{"formula": "orthorhombic ZnGeN2", "sg": "Pna21", "case": "B substituting for Ge, 1 in 8", "xc": "HSE06 hybrid DFT", "remark": "doubtful: it includes the strain energy of another functional's geometry", "substitutional energy [eV]": 1.89}
{"formula": "orthorhombic Co-Ag compound Co₅Ag₃", "sg": "Cmmm, no. 65", "xc": "DFT-LDA", "formation energy from the elements [eV/atom]": 0.44}